Computed values

At the transition-state theory on rev-vdW-DF2//r2SCAN+rVV10 (no better than guessing on published processes) level, the initial uptake of bis(cyclopentadienyl)ruthenium with no inhibitor on bare C54-TiSi2(001) substrate against an amorphous SiO2 substrate with 4.1 × 10¹⁴ OH/cm² (precursor at 10 Pa) (remark: this method missed its lab check on sticking probabilities; first steps on ideal surfaces, not a film's selectivity; one patch of a glass that a learned potential made; the slab has a lower form; this approach missed its lab check on selectivity; uptake on TiSi2(001) may be too high) shows a log₁₀ of the uptake-rate ratio of TiSi2(001) to SiO2 at 150 °C of 18.1, a log₁₀ of the uptake-rate ratio of TiSi2(001) to SiO2 at 250 °C of 14.6 and a log₁₀ of the uptake-rate ratio of TiSi2(001) to SiO2 at 350 °C of 12.2. According to CCSD(T)//ωB97X-D3(BJ), the gas-phase dissociative ionization e⁻ + GaHMe → GaH⁺ + CH3 + 2 e⁻ (remark: not checked against measurements) has a minimum energy thermochemically required for the reaction at 0 K of 9.91 eV.